- Ga₂La₆NO (space group Fm3̄m), point defect v_Ga⁰, supercell size: 30 atoms: r2SCAN electronic density of states near the Fermi level (within about 0.4 eV) 0.712 states/eV per atom
- Ca₂LiNSe (space group P4/mmm), point defect O_N, 1 out of 8: r2SCAN substitution energy E_sub -3.07 eV
- ordered Hf₀.₅Zr₀.₅Ga (space group I4̄m2): r2SCAN a-axis lattice constant 3.851 Å, c lattice constant 20.30 Å, ρ 9.027 g/cm3, mean nearest-neighbour (NN) spacing 2.653 Å, shortest nearest-neighbor distance 2.520 Å
- CSc₃ (space group R3̄m): vdW-DF2 electronic density of states near the Fermi level (within about 0.4 eV) 1.214 states/eV per atom
- Ba₂HPPd (100) surface (space group P2₁/m), 13.0 Å thick film: AM05 surface energy 0.27 J/m²
- ordered InP₀.₅Sb₀.₅ (space group P3̄m1), point defect v_P⁰ (site 1 of 2), supercell size: 36 atoms: r2SCAN electronic density of states near the Fermi level (within about 0.4 eV) 0.386 states/eV per atom
- As₃Ga₂In₂Sb (space group Cm): SevenNet-l3i5 (machine-learned potential) ΔE_f -0.21 eV/atom
- Ga₅Rh₆Sc (space group Cmmm): PBEsol V/N 13.8 Å3/atom
- S₄SnY₅ (110) surface (space group I4/m), 12.5 Å thick film: HSE06 electronic density of states near the Fermi level (within about 0.2 eV) 0.360 states/eV per atom
- CsCl-type RuSi: PBEsol+DMFT largest persistent d-electron local moment in the paramagnet 0.000 μB, largest instantaneous d-shell magnetic moment 1.397 μB
- AsMgPSn (010) surface (space group Cc), 4.2 Å thick film: GW (G0W0 from PBEsol) calculated energy gap 2.78 eV
- Pd2CuIn4 (space group R-3m), (10-11) surface, 10.9 Å film: PBEsol electronic density of states near the Fermi level (within about 0.2 eV) 0.385 states/eV per atom
- AgBiCuO₄ (space group P1̄): LDA (remark: doubtful: it includes the strain energy of another functional's geometry) energy of mixing ΔE_mix (reference states: Cu₂BiO₄ and Ag₂BiO₄, both in space group I41/a) 8.387 meV per atom
- GdAgSi (space group P-62m), (10-10) surface, 18.1 Å film: HSEsol total magnetic moment per atom 2.35 μB per atom
- PTa (space group I4₁md), point defect Cᵢ⁰, supercell size: 36 atoms: HSE06 calculated ε(lowest unoccupied) − ε(highest occupied) 0.000 eV
- As₂Ga₂In₅Sb₅ (space group R3m), point defect v_In⁰ (site 4 of 5), supercell size: 42 atoms: TM electronic density of states near the Fermi level (within about 0.4 eV) 0.216 states/eV per atom